Calculated properties

Sc3HfZr2Ru3Ir3 (Imm2) | r²SCAN | calculated density: 11.26 g cm⁻³ | average nearest-neighbour interatomic distance: 2.791 Å | lattice parameter along the a axis: 4.577 Å | b-axis length: 13.72 Å | c-axis length: 6.460 Å | average distance between Zr and its 8 nearest neighbours: 2.804 Å
tetragonal Nb₄Ru₄CN₃ (No. 107) | r²SCAN | calculated density: 9.538 g cm⁻³ | average nearest-neighbour interatomic distance: 2.089 Å | lattice parameter along the a axis: 4.297 Å | c-axis length: 15.65 Å | average distance between N and its 6 nearest neighbours: 2.164 Å | average distance between C and its 6 nearest neighbours: 2.154 Å
orthorhombic SnPbSb₂O₄Cl₂ (No. 38) | GGA-PBEsol | calculated density: 6.495 g cm⁻³ | average nearest-neighbour interatomic distance: 2.378 Å | lattice parameter along the a axis: 5.422 Å | b-axis length: 5.519 Å | c-axis length: 12.04 Å | average distance between Pb and its 4 nearest neighbours: 2.520 Å
Ba4HfSnRu2O12 (R-3m) | r²SCAN | calculated density: 7.117 g cm⁻³ | average nearest-neighbour interatomic distance: 2.186 Å | lattice parameter along the a axis: 5.850 Å | c-axis length: 29.30 Å | average distance between Ru and its 6 nearest neighbours: 2.017 Å | average distance between Sn and its 6 nearest neighbours: 2.074 Å
triclinic K₂SeSO₈ (No. 1) | r²SCAN | calculated density: 2.736 g cm⁻³ | average nearest-neighbour interatomic distance: 1.716 Å | lattice parameter along the a axis: 5.170 Å | b-axis length: 5.745 Å | c-axis length: 7.073 Å | average distance between S and its 3 nearest neighbours: 1.443 Å
tetragonal Cs₂RuF₂I₄ (No. 139) | HSE | calculated density: 4.067 g cm⁻³ | average nearest-neighbour interatomic distance: 2.722 Å | lattice parameter along the a axis: 8.296 Å | c-axis length: 10.83 Å | ⟨d_NN⟩ for I: 2.720 Å
Pb8Bi4IBr3 (R-3m) | r²SCAN | calculated density: 8.311 g cm⁻³ | average nearest-neighbour interatomic distance: 3.236 Å | lattice parameter along the a axis: 9.358 Å | c-axis length: 22.61 Å | average distance between I and its 6 nearest neighbours: 3.426 Å | average distance between Br and its 6 nearest neighbours: 3.388 Å
triclinic Y₂Pd₃Pt₃Si (No. 1) | r²SCAN | calculated density: 11.66 g cm⁻³ | average nearest-neighbour interatomic distance: 2.497 Å | lattice parameter along the a axis: 5.650 Å | b-axis length: 5.673 Å | c-axis length: 6.533 Å | ⟨d_NN⟩ for Pt: 2.369 Å
orthorhombic Cs₄CdHgTe₄ (No. 23) | HSE | calculated density: 4.805 g cm⁻³ | average nearest-neighbour interatomic distance: 3.274 Å | lattice parameter along the a axis: 7.559 Å | b-axis length: 8.002 Å | c-axis length: 15.48 Å | average distance between Cd and its 4 nearest neighbours: 2.885 Å
monoclinic Na₃Li₂SbO₅ (No. 8) | HSE | calculated density: 3.553 g cm⁻³ | average nearest-neighbour interatomic distance: 2.042 Å | lattice parameter along the a axis: 10.29 Å | b-axis length: 4.191 Å | c-axis length: 6.412 Å | conventional-cell β: 105.9 deg
monoclinic Mg₃Se₂S (No. 6) | HSE | calculated density: 2.912 g cm⁻³ | average nearest-neighbour interatomic distance: 2.503 Å | lattice parameter along the a axis: 7.186 Å | b-axis length: 4.146 Å | c-axis length: 10.35 Å | conventional-cell β: 103.4 deg
rhombohedral FeRu₂B₃ (No. 155) | r²SCAN | calculated density: 8.506 g cm⁻³ | average nearest-neighbour interatomic distance: 2.112 Å | lattice parameter along the a axis: 4.842 Å | c-axis length: 8.377 Å | average distance between Ru and its 6 nearest neighbours: 2.145 Å | average distance between Fe and its 6 nearest neighbours: 2.114 Å